LAK on r²SCAN geometries gives a Zn atom (bonded to 4 O; 4.00 Å from the defect) at an O vacancy (charge +2; the missing O was bonded to 2 In and 1 Zn; nearest metals In at 2.2 Å, In at 2.4 Å, Zn at 2.6 Å, Zn at 3.7 Å and Zn at 3.7 Å) in low-density non-crystalline InGaZnO4 (mass density 5.53 g/cm³) (remark: such values missed their lab check; a learned potential made the glass) a ⁶⁷Zn quadrupole coupling constant (C_Q) of 28.2 MHz.